{"formula": "RbBiS2", "sg": "#166", "xc": "r2SCAN+rVV10", "rate of change of the top mode's frequency with pressure [cm-1/GPa]": 6.1, "mode Grüneisen parameter of the highest-frequency phonon": 1.05, "lowest mode Grüneisen constant from 50 cm-1 upwards": 1.04, "bulk modulus [GPa]": 44}
{"formula": "TiAu4", "sg": "#87", "case": "at 300 K", "xc": "r²SCAN", "remark": "metallic, and in good metals electrons carry most of the heat; the lattice part leaves out scattering by electrons, so may be too high", "a-axis phonon thermal conductivity κ_ph [W m-1 K-1]": 2.4, "κ_L,b [W m-1 K-1]": 2.4, "LTC along the c-axis [W m-1 K-1]": 2.6}
{"formula": "CaFe2O4", "sg": "#63", "xc": "r2SCAN+U", "Ca root mean square displacement (1D RMSD) at 298 K [Å]": 0.074, "Fe root mean square displacement (1D RMSD) at 298 K [Å]": 0.069, "O root mean square displacement (1D RMSD) at 298 K [Å]": 0.073}
{"formula": "Pr3Si2O8Cl", "sg": "#15", "case": "at 300 K", "xc": "r²SCAN", "cubic anharmonic force as a percentage of the harmonic force at classical thermal displacements": 14, "100 × τ_4ph⁻¹/τ_total⁻¹ for heat-carrying modes": 13, "tunnelling contribution as a percentage of thermal conductivity": 22}
{"formula": "chalcopyrite CdGeP2", "sg": "#122", "case": "hole transport", "xc": "HSE06 + spin-orbit coupling", "maximum PF/τ at 300 K [×10¹⁰ W/(m K² s)]": 11, "maximum PF/τ at 600 K [×10¹⁰ W/(m K² s)]": 36, "maximum PF/τ at 900 K [×10¹⁰ W/(m K² s)]": 63}
{"formula": "HfCuSiAs", "sg": "#129", "case": "electrons in the conduction band", "xc": "r2SCAN + spin-orbit coupling", "remark": "The undoped crystal's own electrons and holes change the coefficient by 10 μV/K or more up to 10²¹ per cm³ at 300 K, up to 10²¹ at 600 K and up to 10²¹ at 900 K, and the second set's often at heavier doping and lower temperature too. Those values hang on the overlap, and on giving electrons and holes the same relaxation time. r2SCAN can close a real gap", "maximum PF/τ at 300 K [×10¹⁰ W/(m K² s)]": 0.82, "maximum PF/τ at 600 K [×10¹⁰ W/(m K² s)]": 4.5, "maximum PF/τ at 900 K [×10¹⁰ W/(m K² s)]": 7.5}
{"formula": "monoclinic Cu6Sn5", "xc": "r²SCAN", "Cu root mean square displacement (1D RMSD) at 298 K [Å]": 0.100, "Sn root mean square displacement (1D RMSD) at 298 K [Å]": 0.095}
{"formula": "Sr2FeO3Br", "sg": "#129", "case": "Sr 3d5/2", "xc": "HSE", "VBM-referenced binding energy (BE) [eV]": 130.11}